Within r²SCAN+rVV10, Y-substituted m-phase HfO<sub>2</sub> (P21/c) with an Y cation fraction of 12.5% and a compensating O-vacancy fraction of 3.12% (polar-phase (001) in-plane lattice, ε<sub>∥</sub> = -2%, this phase in its lowest-energy epitaxial orientation, single quasirandom Hf<sub>28</sub>Y<sub>4</sub>O<sub>62</sub> supercell) is found to have a mean atomic charge of Y from Bader analysis of 2.23 e, a mean atomic charge of Hf from Bader analysis of 2.70 e and a mean atomic charge of O from Bader analysis of -1.37 e.
tetragonal (P42/nmc) ZrO2 with Y on 6.25% of the cation sites and W on 3.12% of the cation sites (stress-free, one quasi-random Zr29Y2WO64 cell) was studied in r²SCAN+rVV10, where its mean atomic charge of Y from Bader analysis equals 2.26 e, its mean atomic charge of Zr from Bader analysis equals 2.70 e, its mean atomic charge of W from Bader analysis equals 3.08 e and its mean atomic charge of O from Bader analysis equals -1.34 e.
Within r²SCAN+rVV10, vacancy-compensated Y-doped HfO<sub>2</sub> in the antipolar Pbca structure, 6.25% Y on cation sites, 1.56% V_O on O sites (polar-phase (001) in-plane lattice, ε<sub>∥</sub> = +3%, this phase in its lowest-energy epitaxial orientation, single quasirandom Hf<sub>30</sub>Y<sub>2</sub>O<sub>63</sub> supercell) is found to have a mean atomic charge of Y from Bader analysis of 2.26 e, a mean atomic charge of Hf from Bader analysis of 2.73 e and a mean atomic charge of O from Bader analysis of -1.37 e.
P21/c HfO<sub>2</sub> with 12.5% of the cations replaced by Y and 6.25% by W (zero pressure, one Hf<sub>26</sub>Y<sub>4</sub>W<sub>2</sub>O<sub>64</sub> SQS) was studied in r²SCAN+rVV10, where its mean atomic charge of Y from Bader analysis equals 2.24 e, its mean atomic charge of Hf from Bader analysis equals 2.72 e, its mean atomic charge of W from Bader analysis equals 3.13 e and its mean atomic charge of O from Bader analysis equals -1.34 e.